Simulation summary

1. Cs3Cd2SnF9 in P-3m1: r2SCAN+SOC energy separation of the spin-split valence bands 0.00 meV, spin-splitting parameter α of the valence band 0.00 eV Å, conduction-band spin splitting 0.00 meV, spin-splitting coefficient α for conduction electrons 0.00 eV Å
2. Mn5Nb4Sc in P4/mmm, tetragonal: r2SCAN closest Nb–Mn contact distance 2.64 Å, closest Sc–Mn contact distance 2.95 Å
3. Au3K2FrSb2 in R-3m, rhombohedral: HSE06 calculated lowest direct bandgap 1.44 eV, calculated band-gap energy (incl. SOC) 1.24 eV, calculated minimum direct band gap with spin-orbit coupling 1.24 eV
4. In3CuMg4 in P4/mmm, tetragonal: r2SCAN density of electronic states at εF 0.35 per eV per atom